Simulation summary

crystal & space group & method & average distance from the Ga site to its 14 nearest neighbors [Å] \\
\hline
GaInAu6Sc8 & C2/m & r2SCAN & 3.114 \\